Computed values

| Formula | Symmetry | System | Method | Atomic volume [Å³ per atom] |
|---|---|---|---|---|
| L12 Ni3Ge | Pm-3m | - | r2SCAN-L | 11.2 |
| CuAlN | P4/nmm | at 12 gigapascals | HSE06 hybrid DFT | 9.5 |
| CaCs$_2$BrClI$_2$ | Immm | - | r2SCAN meta-GGA | 43.1 |
| SrAlGa4 | P6/mmm | - | r2SCAN meta-GGA | 20.5 |